## CoN2O2I in Pnma, orthorhombic, point defect S(N) (site 1 of 2), 1 out of 16
rVV10 results
remark: doubtful: the cell isn't fully relaxed
substitution energy E_sub: -0.1 eV

## H-phase Ti2AlN, point defect Li(Ti), 1 out of 16
PBEsol+DMFT results
largest persistent d-electron local moment in the paramagnet: 0.114 μB
maximum equal-time d-shell moment: 1.554 μB